Simulation summary

compound, space group, system, functional, result
Ba2AuP, R-3m, "(11-20) surface, 13.9 Å film", HSEsol+SOC, theoretical E_gap 0.9 eV
tetragonal Tl2PdBr4, P4/mmm, "neutral Br-on-Pd antisite defect, 28-atom supercell, elemental reference states", DFT-HSE06, E_f 2.9 eV
orthorhombic CoNiSi4, Pmmn, "substitutional Ru impurity at the Co site, 1 in every 4 substituted", SevenNet-l3i5 (machine-learned potential), substitution energy E_sub 0.2 eV
NbPtB, Cmcm, "Ga substituting for B, 1 in 10", PET-OMat-S (machine-learned potential), substitution energy E_sub 2.1 eV